Q: What does r2SCAN meta-GGA give for MgCuAgGa (F-43m)?
A: The computed E_g is 0.0 eV.

Q: What does HSE06 hybrid DFT give for K3RhO3 (P-1)?
A: The computed E_g is 2.6 eV.

Task: estimate the r²SCAN+rVV10 result for Rb2LaNpTe4 (P2/m).
Answer: computed E_g 1.4 eV

Q: What does r²SCAN+rVV10 give for Pt3Bi5Te (P2/m)?
A: The computed E_g is 0.0 eV.

Q: What does HSE06 hybrid DFT give for Cs3PrY2Se6 (C2/m) (remark: 4f levels left out)?
A: The computed E_g is 2.6 eV.

Task: estimate the HSE06 hybrid DFT result for LiClF (P-1).
Answer: computed E_g 4.7 eV

Task: estimate the r2SCAN meta-GGA result for Sr3RhTi2O9 (P4/mmm).
Answer: computed E_g 0.0 eV

Q: What does r2SCAN meta-GGA give for BaPtCuAl (R3m)?
A: The computed E_g is 0.0 eV.

Task: estimate the HSE06 hybrid DFT result for Li4Np3Se8 (R-3m).
Answer: computed E_g 1.9 eV

Task: estimate the HSE06 hybrid DFT result for BaPu2Se4 (Cmcm).
Answer: computed E_g 1.4 eV

Q: What does r2SCAN meta-GGA give for cesium dinitramide (CsN3O4) (Pca21)?
A: The computed E_g is 3.4 eV.

Q: What does HSE06 hybrid DFT give for CsCuScBr6 (P1)?
A: The computed E_g is 1.9 eV.

Q: What does HSE06 hybrid DFT give for YbCd4O(BO3)3 (Cm)?
A: The computed E_g is 3.7 eV.

Task: estimate the r2SCAN meta-GGA result for strontium hexaaluminate (SrAl12O19) (P63mc).
Answer: computed E_g 5.5 eV
Measurements on SrAl12O19 (magnetoplumbite, P63/mmc) find a band gap of 7.6 eV (approximate).

Task: estimate the r2SCAN meta-GGA result for Sr2Cu2S3 (C2/m).
Answer: computed E_g 1.0 eV

Task: estimate the r2SCAN meta-GGA result for V3Rh3Pt2 (Pmmm).
Answer: computed E_g 0.0 eV